DFT results

Q: What does BLYP give for the (110) surface of MgYPt2 (space group P4/mmm) (4.9 Å film) (remark: doubtful)?
A: The vacuum work function is 2.9 eV.

Q: What does r²SCAN give for a (11-20) slab of Ag-Al compound Ag2Al7 (space group P-31m, #162) (5.1 Å thin film)?
A: The vacuum work function is 4.3 eV.

Task: estimate the r2SCAN+rVV10 result for a Sn_Rh center in a sheet of RhSbS3 (1 of 8 replaced) (remark: doubtful).
Answer: vacuum work function 5.1 eV

Task: estimate the r2SCAN+SOC result for a (001) slab of W-Pt compound WPt2 (space group Cmcm, #63) (11.3 Å thin film).
Answer: vacuum work function 5.4 eV

Q: What does LDA give for a (110) slab of In2PSb (space group Amm2, #38) (9.1 Å thin film)?
A: The vacuum work function is 4.6 eV.

Task: estimate the rev-vdW-DF2 result for a (10-10) slab of Au-Ag compound Au5Ag (~9 Å slab cut parallel to {11-20} of the hexagonal parent structure, with Cu occupying the outermost Au sites).
Answer: vacuum work function 4.8 eV

Q: What does HSE06+D3(BJ) give for a 2D sheet of 1T-niobium ditelluride (2 monolayers)?
A: The vacuum work function is 4.8 eV.

Task: estimate the BEEF-vdW result for a (100) slab of Ba-Ag-Sn compound BaAgSn (space group P4/nmm, #129) (9.7 Å thin film).
Answer: vacuum work function 3.2 eV

Task: estimate the HSE06 result for a (11-20) slab of Sc3GeS2 (space group P-3m1, #164) (7.4 Å thin film).
Answer: vacuum work function 3.6 eV

Task: estimate the LDA result for a (100) slab of AlB2As3 (space group I-4m2, #119) (5.3 Å thin film).
Answer: vacuum work function 5.1 eV

Q: What does optB88-vdW give for a (101) slab of Zr-Sn compound Zr2Sn (space group I4/mcm, #140) (4.4 Å thin film)?
A: The vacuum work function is 3.7 eV.

Task: estimate the HSE06 result for a (110) slab of Ba-Mg-Ga compound Ba5Mg4Ga (t_film ≈ 9 Å, surface ∥ parent {110}_cubic).
Answer: vacuum work function 2.5 eV

Task: estimate the vdW-DF3-opt2 result for a (010) slab of Zr-Pd-Sn compound ZrPdSn (space group Pnma, #62) (9.0 Å thin film).
Answer: vacuum work function 4.6 eV

Q: What does LDA give for the (100) surface of Au4Ag3Sn2 (space group C2/m) (4.4 Å film)?
A: The vacuum work function is 4.3 eV.

Task: estimate the r²SCAN result for a (001) slab of Ti-Ni compound Ti2Ni3 (space group Cmcm, #63) (4.3 Å thin film).
Answer: vacuum work function 4.2 eV

Q: What does r²SCAN give for a (001) slab of Ir-Cu compound IrCu (space group P4/nmm, #129) (14.0 Å thin film)?
A: The vacuum work function is 5.7 eV.

Task: estimate the vdW-DF3-opt1 result for the (110) surface of WMoGe4 (space group P4/mmm) (11.7 Å film).
Answer: vacuum work function 4.6 eV

Task: estimate the HSEsol result for a (001) slab of Mg-La-Al compound MgLa3Al (film thickness ca. 11 Å, Miller indices {110} referred to the underlying tetragonal lattice).
Answer: vacuum work function 3.3 eV

Task: estimate the PBEsol result for a (110) slab of Sc5GaTe4 (scandium gallium telluride) (space group I4/m, #87) (12.9 Å thin film).
Answer: vacuum work function 3.4 eV

Task: estimate the r²SCAN result for a (010) slab of Cu-In-Ga compound CuInGa3 (space group P21/m, #11) (5.8 Å thin film).
Answer: vacuum work function 4.5 eV

Q: What does r²SCAN give for a (001) film of CaPd2Sn (about 11 Å thick (on the ordered crystal's own axes), with Sr for the outermost Ca)?
A: The vacuum work function is 2.3 eV.

Q: What does r2SCAN+SOC give for the (101) surface of HfTi2Si2 (space group P4/mbm) (10.5 Å film)?
A: The vacuum work function is 3.7 eV.

Q: What does r2SCAN+rVV10 give for a (100) slab of MgZrSb (magnesium zirconium antimonide) (space group P4/nmm, #129) (10.8 Å thin film)?
A: The vacuum work function is 4.0 eV.

Task: estimate the MS0 result for a (100) slab of Ir-Ni compound Ir8Ni3 (space group C2/m, #12) (8.1 Å thin film).
Answer: vacuum work function 5.3 eV

Q: What does r²SCAN give for a (010) slab of Y2CoSi2 (yttrium cobalt silicide) (space group C2/m, #12) (4.1 Å thin film)?
A: The vacuum work function is 3.5 eV.

Task: estimate the r2SCAN+SOC result for a (101) slab of Ba-Sr-Mg compound Ba5Sr4Mg (space group P4/mmm, #123) (8.6 Å thin film).
Answer: vacuum work function 2.4 eV

Q: What does vdW-DF3-opt2 give for a (110) slab of Ta-Ni-Al compound TaNi2Al3 (space group P4/mmm, #123) (6.1 Å thin film)?
A: The vacuum work function is 4.7 eV.

Q: What does PBEsol give for a (100) slab of Fe-Rh compound Fe5Rh (space group C2/m, #12) (8.6 Å thin film)?
A: The vacuum work function is 4.1 eV.

Q: What does PBEsol give for the (11-20) surface of Ir2Rh7 (space group P-31m) (9.3 Å film)?
A: The vacuum work function is 5.0 eV.

Task: estimate the HSE06 result for a (100) slab of W-Rh-Co compound WRh2Co (~8 Å thick ({0001} of the parent hexagonal lattice)) (remark: doubtful).
Answer: vacuum work function 5.1 eV

Q: What does HSE06+D3(BJ) give for a sheet of TaPtS2Se2 (space group Cm) (2 layers) (remark: doubtful)?
A: The vacuum work function is 4.7 eV.

Q: What does HSE06 give for a (001) slab of Nb-Rh compound NbRh8 (space group I4/mmm, #139) (7.6 Å thin film)?
A: The vacuum work function is 4.9 eV.